CN$_{2}$Ti$_{2}$W [No. 156] by PBEsol → volume 9.7 A^3/atom
zirconium niobium nitride ZrNbN$_{2}$ [No. 187] by PBE (remark: doubtful) → avg. NN distance at the Zr site (6 neighbors) 2.285 Å
indium gallium aluminum nitride InGa$_{3}$Al$_{2}$N$_{6}$ [No. 8] by PBEsol → hole effective mass (harmonic mean over directions) 0.586 m₀
HfZrTa2O8 [P-4m2] by SevenNet-l3i5 (machine-learned potential) → volume 11.2 A^3/atom
magnesium iron oxide MgFeO$_{3}$ [No. 148] by HSEsol → maximum site-projected spin moment 2.044 Bohr magnetons
Al$_{2}$As$_{3}$BiIn$_{2}$ [No. 160] by PBEsol → ρ$_{calc}$ 5.405 g/cm3, avg. NN distance r$_{NN}$ 2.566 Å, lattice parameter along the a axis 4.241 Å, c-axis lattice parameter 42.44 Å, avg. NN distance at the Bi site (4 neighbors) 2.786 Å
PtNiGe2 [Pmc21] by RPBE → density of states within about 0.2 eV of the Fermi energy 0.280 states/eV per atom
ordered Zn$_{0.5}$Cd$_{0.5}$O [No. 123], +2.4% biaxial strain in the (100) plane by rev-vdW-DF2+U → density of states within about 0.2 eV of the Fermi energy 0.101 states/eV per atom, strain energy E$_{s}$ 9.300 meV per atom, average in-plane stress (tensile positive) 5.481 GPa